Simulation summary

crystal  space group  functional  ε$_{elec}$ from r2SCAN
Bi$_2$CdS$_4$  R$\bar{3}$m, no. 166  r2SCAN meta-GGA  11.06